First-principles data

| compound | symmetry | method | result |
|---|---|---|---|
| CoO7P2Zn | #5 | r²SCAN+U | EFG Vzz (Zn) 6.12 ×10²¹ V/m²; EFG asymmetry parameter η at the Zn site 0.10; modulus of the zinc nuclear quadrupole coupling e²Qq/h 18.1 MHz; Zn NQR frequency ν_NQR (highest line) 5.40 MHz; EFG Vzz (Co) 11.1 ×10²¹ V/m²; EFG asymmetry parameter η at the Co site 0.63 |
| LaMg2Pt | Cmcm | r2SCAN meta-GGA | CIELAB lightness L* 81; a* value -1; b* 4; C*ab 4 |